Calculated properties

| compound | symmetry | functional | remark | refractive index | birefringence δ | measured |
|---|---|---|---|---|---|---|
| Y3Ga5O12 | Ia-3d | HSEsol | of the electrons alone, at long wavelengths | 1.92 | 0.000 | refractive index 1.93 (single crystal, at 633 nm) |
| Zn2Te3O8 | C2/c | RPBE | it relaxed far from the starting structure; of the electrons alone, at long wavelengths | 1.87 | 0.350 | - |
| hexagonal Ba₃ZnSb₂O₉ | P6₃/mmc, #194 | revPBE | of the electrons alone, at long wavelengths | 2.08 | 0.0471 | - |
| defect stannite HgIn₂Te₄ | - | r2SCAN | of the electrons alone, at long wavelengths | 3.09 | 0.0225 | - |
| perovskite KMgF₃ | - | LDA | of the electrons alone, at long wavelengths | 1.47 | 0.000 | refractive index 1.404 (at 632.8 nm) |
| zinc-blende BP | - | PBEsol | of the electrons alone, at long wavelengths | 3.05 | 0.000 | refractive index 3 |
| cubic BaF₂ | - | r2SCAN0 | of the electrons alone, at long wavelengths | 1.47 | 0.000 | refractive index 1.475 (cubic, at 589 nm) |
| thenardite (Na₂SO₄) | - | B3LYP | of the electrons alone, at long wavelengths | 1.46 | 0.0145 | refractive index 1.477 (thenardite, at 589 nm), size of the birefringence 0.015 (thenardite, single crystal, at 589 nm) |
| rock-salt AgBr | Fm-3m | PBEsol | of the electrons alone, at long wavelengths | 2.56 | 0.000 | refractive index 2.179 (extrapolated to infinite wavelength) |
| monoclinic Ba₂ZnSi₂O₇ | C2/c, #15 | r2SCANh | of the electrons alone, at long wavelengths | 1.70 | 0.0226 | - |
| dolomite (CaMg(CO₃)₂) | - | PBE+D3 | of the electrons alone, at long wavelengths | 1.67 | 0.189 | refractive index 1.626 (dolomite, single crystal, at 589 nm, mean of the principal indices), size of the birefringence 0.179 (dolomite, at 589 nm, uniaxial negative) |
| Er-211 (BaEr₂CuO₅) | - | PBE0 | of the electrons alone, at long wavelengths | 2.04 | 0.0519 | - |